DFT results

crystal & symmetry & case & theory & remark & bulk-normalized conductivity (CRTA, same τ as bulk) \\
\hline
HfN & Fm-3m & free-standing 2.99 nm thick (111) film, 23 atomic layers, both faces Hf-terminated, 300 K, current along [1-21] & r²SCAN & not checked against measurements; a slightly lower magnetic state may exist & 0.326 \\